We ran r2SCAN on Ba2Au6ZnBi (C2/m, No. 12) and found that its colour CIELAB (L*) is 81, its colour CIELAB (a*) is -1, its colour CIELAB (b*) is 5 and its colour CIELAB (C*) is 5.
We ran r2SCAN on Ba4Cu3O6Se (Im-3m) and found that its nearest neighbours (Cu–O) is 1.96 Å, its nearest neighbours (Ba–O) is 2.77 Å and its nearest neighbours (Ba–Se) is 3.40 Å.